Hf2CSi(100) slab [Pmn2_1, #31], 4.8 Å thick film; r2SCAN+rVV10+SOC; work function 3.67 eV
Ga3AlP4 [P-4m2], Sb substituting for P (next to 4 Ga), 1 in 16; HSE06@PBE; computed widest gap near the Fermi level 1.940 eV; computed gap between filled and empty levels 1.940 eV
Hf2ZrTiO8 [I-4, #82]; DFT-HSE06 (remark: doubtful: it includes the strain energy of another functional's geometry); energy of mixing from HfZrO4 and HfTiO4 in the I41/a structure 2.772 meV/atom
chalcopyrite-type ZnSnSb2(110) slab, 8.9 Å thick film; HSE03; computed smallest direct gap 0.999 eV [measured: bulk ZnSnSb2 (chalcopyrite, I-42d): band gap = 0.4 eV]
MgZnO2 [P-6m2, #187], N substituting for O (next to 3 Mg and 2 Zn), N doping level: 25%; DFT-r2SCAN; lattice constant a 3.537 Å; lattice constant c 4.182 Å; mean distance from the doped site to its 5 nearest neighbours 2.046 Å; change in volume per atom 1.534 %
2H β-GaSe, 2D slab, 4-layer-thick film; DFT (LDA); electron affinity 4.34 eV [measured: GaSe (phase not stated): electron affinity = 3.35 eV]
NbWS2Se2 [Pmm2, #25]; DFT-r2SCAN (remark: doubtful); density of states within about 0.4 eV of the Fermi level 0.413 states/eV per atom
β-GaAlO3(100) slab, 17.5 Å thick film; DFT (LDA); ionization potential 7.15 eV
MgZnF4 [P-42_1m, #113]; HSE06@PBE; computed smallest direct gap 7.527 eV
Hg2ZnTeS2 [Imm2], (100) surface, 8.6 Å film; DFT-PBE; ionization potential 5.56 eV
Pb2HfTiO6 [I4mm, #107], neutral interstitial H atom, cell size N_atoms = 30; DFT-r2SCAN (remark: doubtful); net spin moment of the cell 0.122 μB; largest spin moment on one atom 0.275 μB
Au [Im-3m, #229]; WC (remark: doubtful); density of states within about 0.2 eV of the Fermi level 0.281 states/eV per atom
Al5InAs6(010) slab [Cm, #8], 12.2 Å thick film; DFT-PBE; ionization potential 5.26 eV
InP [P4/nmm, #129], 2D slab, 4-layer-thick film; DFT (LDA) (remark: doubtful: it includes the strain energy of another functional's geometry); cleavage energy 0.67 J/m²
orthorhombic Bi2Se3(001) slab [Pnma, #62], 5.7 Å thick film; HSE06@PBE; electron affinity 4.40 eV
HfFe2 [Fd-3m, #227]; WC; density of states within about 0.4 eV of the Fermi level 0.905 states/eV per atom; spin polarisation near the Fermi level -8.74 %; largest spin moment on one atom 1.734 μB
TaAsP [C2/m, #12]; DFT-r2SCAN; shortest distance between two atoms 2.381 Å
GaTiTaO6 [P4_2nm, #102], neutral missing O atom (site 2 of 3), pure-element reservoirs, 36-atom supercell; DFT-PBE; defect formation energy 4.70 eV
In4GaP2As3(11-20) slab [R3m, #160], 8.4 Å thick film; PBE+D3; computed smallest direct gap 1.095 eV
MgIn2, (010) film, about 9 Å thick ({001} on the underlying tetragonal axes), with Al for the outermost In; DFT-PBEsol; density of states within about 0.2 eV of the Fermi level 0.471 states/eV per atom
Co3Al4 [Cm, #8]; DFT-PBEsol; energy of formation -0.36 eV per atom
Cd2AsCl [R3m], S substituting for As, under +2.4% of biaxial strain in the (0001) plane (on the ordered crystal's own axes), 25% S; DFT-PBEsol; lattice constant a 4.509 Å; lattice constant c 19.89 Å; mean distance from the doped site to its 4 nearest neighbours 2.612 Å; change in volume per atom -0.449 %
Ru5Pt3 [C2, #5]; DFT-PBEsol; lattice constant a 9.150 Å; lattice constant b 4.707 Å; lattice constant c 5.446 Å; β of the conventional cell 107.9 °
Ti2NbAl9 [P-1, #2]; DFT-r2SCAN; lattice constant a 5.072 Å; lattice constant b 5.404 Å; lattice constant c 7.408 Å